Ta3CN2 (Amm2), +2.25% uniaxial strain along [010]
functional: DFT-PBEsol
V/N: 12 A^3/atom

SnSi3O8 (C2/m), +1% biaxial strain in the (100) plane
functional: DFT (r2SCAN)
d_max from Si to its first coordination shell: 1.884 Å
lattice strain perpendicular to the (100) planes: -0.955 %

Ga3Al3N3As2P (P31m), -1.2% biaxial strain in the (0001) plane
functional: PET-OMat-S (machine-learned potential)
V/N: 16 A^3/atom

Er3Y7FeIn3 (P63/mmc)
functional: DFT-PBE
E_form: -0.3 eV/atom